First-principles data

According to LDA, C6H14S5 (C2, No. 5) (pressure: 3 GPa) has a volume of 8.9 Å³/atom.

According to HSE06, AlN (aluminium nitride) (Fm-3m, No. 225) (under uniaxial strain of +0.75% in the [001] direction) has a mean electron mass of 0.38 m_e.

According to PBEsol, CoNiSi4Ta2 (Pm, No. 6) has an energy of formation of -0.48 eV/atom.

At the optPBE-vdW level, Al6Co8GaIn (Fmmm, No. 69) (remark: doubtful: it includes the strain energy of another functional's geometry) shows an energy of formation of -0.41 eV/atom.